Crystal, Symmetry, System, Theory, Remark, Result
Zr4PtGe, I422, -, r2SCAN+SOC, -, enthalpy of formation -0.8 eV/atom
tetragonal PtLaSiN, P4/nmm, -, PET-OMat-S (machine-learned potential), -, volume per atom 17 Å^3/atom
cubic W4ZrSc, F-43m, -0.75% (111) biaxial strain, HSE06, -, lowest zone-centre optic mode frequency (negative when imaginary) 140.1 cm⁻¹
tetragonal HgCd2MgS4, I-42m, -1% (001) biaxial strain, PBEsol, doubtful, one-third of the trace of the high-frequency dielectric tensor 6.311; directionally averaged long-wavelength refractive index 2.512
Mg2ZnO3, I4/mmm, -1.2% uniaxial strain along [110], PET-MAD-S 1.6 (machine-learned potential), -, "lattice thermal conductivity at 300 K, averaged over x, y and z 19.00 W/(m K); lattice thermal conductivity κ_⊥ (normal to c) at 300 K 21.15 W/(m K); lattice thermal conductivity (κ_xx + κ_yy + κ_zz)/3 at 300 K with one isotope per element 19.72 W/(m K)"
trigonal AlGa4InSb6, P3m1, -, r²SCAN, doubtful: the gap is so narrow that the bands may be inverted, effective mass of electrons 0.12 m0
ZrHf2S3Se3, P3m1, on the lattice of ZrPt2S3Se3, r2SCAN+D3(BJ), -, mean nearest-neighbour distance 2.562 Å; average distance from the Hf site to its 6 nearest neighbors 2.578 Å
ZnIn2SnN4, I-4, -, revPBE0, -, calculated band gap 1.4 eV
trigonal AlGa2In3As6, P3m1, -, r²SCAN, without LO-TO splitting, ω_max(Γ) 365 cm⁻¹
L21 GaIr2Mn, -, -, PET-OMat-S (machine-learned potential), -, volume per atom 14 Å^3/atom
orthorhombic MoTaN2, Cmc21, -, HSEsol, -, calculated band gap 0.0 eV
monoclinic Ca2BaI4Br2, C2, -, r²SCAN, -, volume per atom 43 Å^3/atom
tetragonal AlIr2Sr2Si, P4mm, -4.5% (001) biaxial strain, TM, -, mean density of states in a window of roughly ±0.2 eV centred on E_F 0.717 states/eV per atom; ΔE vs. the undeformed cell 53.67 meV per atom; mean in-plane normal stress in the tension-positive convention -7.024 GPa
WMoRu6, P-6m2, -, PET-MAD-S 1.6 (machine-learned potential), -, enthalpy of formation -0.1 eV/atom
BiSb3Ge2O10, P1, -, MACE-MPA-0 (machine-learned potential), -, enthalpy of formation -1.6 eV/atom
rhombohedral LaKSeTe, R3m, -, HSE06, -, enthalpy of formation -1.9 eV/atom
monoclinic Pt2ZrS3Se3, Cm, -, r2SCAN+D3(BJ), -, effective mass of electrons 0.49 m0
monoclinic ReBa2H7, Cm, -, vdW-DF-cx, -, volume per atom 14 Å^3/atom
trigonal Zn2Sc, P-3m1, -, optB86b-vdW, -, volume per atom 17 Å^3/atom
orthorhombic Cu2SrO3, Pmmn, uniaxial [001] strain of -0.5%, HSE12s, -, calculated band gap 0.0 eV
monoclinic SnRhCo2Y2, C2/m, fixed Y2Co2RhGe cell, vdW-DF-cx, -, calculated band gap 0.0 eV
orthorhombic Hf2P2TeSe, Imm2, -, r²SCAN, -, lowest zone-centre optic mode frequency (negative when imaginary) 99.21 cm⁻¹
Ti2V2CN, Imm2, -, r2SCAN+SOC, -, enthalpy of formation -1.0 eV/atom
trigonal nickel disulfide, P-3m1, fixed NiSe2 cell, rVV10, -, lowest zone-centre optic mode frequency (negative when imaginary) 179.1 cm⁻¹